- V2Al (Cmcm, orthorhombic): PET-MAD-S 1.6 (machine-learned potential) VRH shear modulus G 56.04 GPa, Young's modulus (Voigt–Reuss–Hill average) 148.2 GPa, polycrystalline Poisson's ratio ν (Hill average) 0.323, polycrystalline longitudinal sound velocity 6.436 km s⁻¹, S-wave velocity of the polycrystalline material 3.293 km s⁻¹, θ_D from elastic constants 457.8 K
- ordered InSe0.25S0.75 (Pm, monoclinic): rVV10 VRH shear modulus G 14.19 GPa, Young's modulus (Voigt–Reuss–Hill average) 36.81 GPa, Γ-point frequency of the computational cell's topmost phonon branch 284.3 cm-1, mixing energy relative to InS and InSe in the R-3m structure 3.170 meV/atom, polycrystalline Poisson's ratio ν (Hill average) 0.297
- Ca3PdAg2 (P4/mmm, tetragonal): GGA-PBEsol VRH shear modulus G 21.70 GPa, Young's modulus (Voigt–Reuss–Hill average) 56.57 GPa, second-order elastic constant C11 70.84 GPa, second-order elastic constant C12 36.71 GPa, second-order elastic constant C13 36.79 GPa, second-order elastic constant C33 69.17 GPa
- BaCaZnSn (F-43m, cubic): PET-OMat-S (machine-learned potential) VRH shear modulus G 15.32 GPa, Young's modulus (Voigt–Reuss–Hill average) 38.97 GPa, second-order elastic constant C11 46.49 GPa, second-order elastic constant C12 19.47 GPa, second-order elastic constant C44 16.66 GPa, polycrystalline Poisson's ratio ν (Hill average) 0.272
- Sc3Ru2Cd (P4/mmm): HSE VRH shear modulus G 47.36 GPa, Young's modulus (Voigt–Reuss–Hill average) 122.5 GPa, second-order elastic constant C11 207.1 GPa, second-order elastic constant C12 71.49 GPa, second-order elastic constant C13 66.96 GPa, second-order elastic constant C33 108.5 GPa
- SrMg3SnN4 (Cm): GGA-PBEsol VRH shear modulus G 48.00 GPa, Young's modulus (Voigt–Reuss–Hill average) 124.3 GPa, polycrystalline Poisson's ratio ν (Hill average) 0.294, polycrystalline longitudinal sound velocity 6.120 km s⁻¹, S-wave velocity of the polycrystalline material 3.303 km s⁻¹
- PbV2O6 (lead metavanadate) (P-31m, trigonal): SevenNet-l3i5 (machine-learned potential) VRH shear modulus G 33.59 GPa, Young's modulus (Voigt–Reuss–Hill average) 89.33 GPa, second-order elastic constant C11 180.9 GPa, second-order elastic constant C12 98.75 GPa, second-order elastic constant C13 50.96 GPa, second-order elastic constant C33 93.42 GPa
- Be2Si2PAs3 (C2, monoclinic): PET-OMat-S (machine-learned potential) VRH shear modulus G 58.31 GPa, Young's modulus (Voigt–Reuss–Hill average) 140.6 GPa, polycrystalline Poisson's ratio ν (Hill average) 0.206, polycrystalline longitudinal sound velocity 6.554 km s⁻¹, S-wave velocity of the polycrystalline material 3.990 km s⁻¹, θ_D from elastic constants 494.4 K
- BaCaAu4Si4 (Cmmm): SevenNet-0 (machine-learned potential) VRH shear modulus G 17.44 GPa, Young's modulus (Voigt–Reuss–Hill average) 48.88 GPa, Γ-point frequency of the computational cell's topmost phonon branch 376.1 cm-1, mixing energy relative to CaAu2Si2 and BaAu2Si2 in the I4/mmm structure 9.776 meV/atom, polycrystalline Poisson's ratio ν (Hill average) 0.402, polycrystalline longitudinal sound velocity 3.500 km s⁻¹
- Mg6ZnO7 (R-3m): PET-MAD-S 1.6 (machine-learned potential) VRH shear modulus G 120.2 GPa, Young's modulus (Voigt–Reuss–Hill average) 289.5 GPa, second-order elastic constant C11 341.0 GPa, second-order elastic constant C12 80.73 GPa, second-order elastic constant C13 67.88 GPa, second-order elastic constant C33 352.7 GPa
- Rb2Na2SeTe (P4mm, tetragonal): GGA-PBEsol VRH shear modulus G 10.13 GPa, Young's modulus (Voigt–Reuss–Hill average) 25.84 GPa, second-order elastic constant C11 35.42 GPa, second-order elastic constant C12 6.85 GPa, second-order elastic constant C13 14.52 GPa
- Ti2Ge3C5 (R3m, rhombohedral): PET-OMAD-S (machine-learned potential) VRH shear modulus G 82.62 GPa, Young's modulus (Voigt–Reuss–Hill average) 213.1 GPa, second-order elastic constant C11 305.1 GPa, second-order elastic constant C12 98.68 GPa, second-order elastic constant C13 104.5 GPa, second-order elastic constant C33 294.4 GPa